DFT results

When Ba2CdF6 [Immm] is calculated with DFT-PBEsol, the static permittivity is 12.9.
We ran DFT-r2SCAN on rhombohedral InAl₃N₃As [#160] and found that its volume is 14.3 Å³/atom.
When orthorhombic In₃AlP₃As [#38] (-1.2% (010) biaxial strain) is calculated with DFT-r2SCAN (remark: without LO-TO splitting), the top optical phonon is 403 cm-1.
When tetragonal Mo₅Ru₃ [#123] is calculated with DFT-HSE06, the calculated band gap is 0.00 eV.
We ran DFT-r2SCAN on orthorhombic ScGaAl₂N₄ [#25] (+2% (001) biaxial strain) and found that its volume is 11.8 Å³/atom.
When LiZn2ScSe4 [I-42m] is calculated with DFT-r2SCAN, the lowest optical phonon at the zone centre (negative if imaginary) is 70.85 cm⁻¹, the mean electronic relative permittivity is 5.669, the long-wavelength refractive index (mean over directions) is 2.381 and the birefringence (extraordinary less ordinary index) is 0.065.
We ran WC on monoclinic Ba₂CaGeTe₄ [#10] (at the lattice parameters of Ba₂CaSnTe₄) and found that its calculated band gap is 1.53 eV.
We ran DFT-r2SCAN on Al2Ga2SbAs3 [Pmm2] (+1.5% biaxial strain in the (001) plane, other dimensions held) and found that its energy relative to the unstrained cell is 5.165 meV/atom and its mean in-plane stress, positive in tension is 2.193 GPa.
When trigonal Pb₄Ge₃Sn [#156] is calculated with DFT-PBEsol (remark: without LO-TO splitting), the top optical phonon is 204 cm-1.
We ran DFT-PBEsol on rhombohedral Cd₅Mn₃Se₄Te₄ [#160] (at the lattice parameters of Cd₅Zn₃Se₄Te₄) and found that its mean distance to the nearest neighbour is 2.621 Å and its mean distance from the Mn site to its 4 nearest neighbours is 2.602 Å.
We ran PET-OMAD-S (machine-learned potential) on cubic Ca₄H₅F₃ [#215] and found that its volume is 13.0 Å³/atom.
When Ga4AlN2As3 [R3m] (+1% biaxial strain in the (0001) plane, other dimensions held) is calculated with PET-OMat-S (machine-learned potential) (remark: without LO-TO splitting), the top optical phonon is 656 cm-1.